According to HSE06+SOC, AlGeTe₃ (P-31m) has a undoped Seebeck coefficient (900 K) of -146 μV/K.
At the r2SCAN level, Li₄Zn(NH₂)₆ (C222₁) shows an electronic permittivity of 2.70, an ionic permittivity of 2.30, a refractive index of 1.64, a birefringence of 0.065, a reflectance below the gap of 0.059 and an electronic polarisability of 16.2 Å³ per formula unit.
According to r2SCAN+rVV10 and r2SCAN, CuAlTe2 (I-42d) has a hole Frohlich coupling of 0.231, a hole polaron binding of 8.4 meV and a mean longitudinal polar phonon of 36 meV.
According to r2SCAN, LaPdSn (P-62m) has a mean on site force constant (La) of 93 N/m, a mean on site force constant (Pd) of 61 N/m and a mean on site force constant (Sn) of 98 N/m.
According to r2SCAN+SOC, CB electrons in BaCu₃InS₄ (Ama2) has a highest power factor over relaxation time (300 K) of 2.0 ×10¹⁰ W/(m K² s), a highest power factor over relaxation time (600 K) of 5.4 ×10¹⁰ W/(m K² s) and a highest power factor over relaxation time (900 K) of 9.3 ×10¹⁰ W/(m K² s).
According to r2SCAN, Ba₂Cu(PO₄)₂ (C2/m) has a vibrational free energy (50 K) of 80 meV/atom, a vibrational free energy (100 K) of 78 meV/atom, a vibrational free energy (200 K) of 67 meV/atom, a vibrational free energy (298 K) of 49 meV/atom, a vibrational free energy (600 K) of -39 meV/atom and a vibrational free energy (1000 K) of -209 meV/atom.
At the r2SCAN level, HfCoGa (P-62m) shows a mean phonon frequency (Hf) of 117 cm-1, a mean phonon frequency (Co) of 198 cm-1 and a mean phonon frequency (Ga) of 179 cm-1.
According to r2SCAN+rVV10, LaGaSe₂ (Cm) (at 300 K) has a lattice thermal conductivity of 2.4 W/(m K), an isotopically pure lattice thermal conductivity of 2.5 W/(m K), a lattice thermal conductivity in 100 nm grains of 1.7 W/(m K), a lattice thermal diffusivity of 1.5 mm²/s, an isochoric heat capacity of 1.62 MJ/(m³ K) and a heat capacity weighted anharmonic linewidth percent of frequency of 1.7.